intermetallic CoMn2Ni6 in C2/m by PBEsol -> net moment 1.08 μB/atom